Calculated properties

We ran r2SCAN+rVV10 on Cs<sub>2</sub>HfCl<sub>6</sub> in Fm-3m, cubic and found that its net magnetization is 0.00 μ_B/atom.
When PrSmThAl4 in Imm2 is calculated with r²SCAN (remark: 4f moments left out), the net magnetization is 0.14 μ_B/atom.
We ran r2SCAN+rVV10 on BiPtI in P-3m1 and found that its net magnetization is 0.00 μ_B/atom.
When Sr<sub>2</sub>PbHf<sub>2</sub>O<sub>7</sub> in I4/mmm, tetragonal is calculated with r²SCAN, the net magnetization is 0.00 μ_B/atom.
We ran r2SCAN+rVV10 on Nb<sub>3</sub>Au<sub>2</sub> in I4/mmm, tetragonal and found that its net magnetization is 0.00 μ_B/atom.
When TlSbO<sub>2</sub> in C2/m, monoclinic is calculated with r2SCAN+rVV10, the net magnetization is 0.00 μ_B/atom.
We ran r2SCAN+rVV10 on Pb3Ti7O20 in Cmmm and found that its net magnetization is 0.00 μ_B/atom.
When YCu<sub>2</sub> in Imma, orthorhombic is calculated with r²SCAN, the net magnetization is 0.00 μ_B/atom.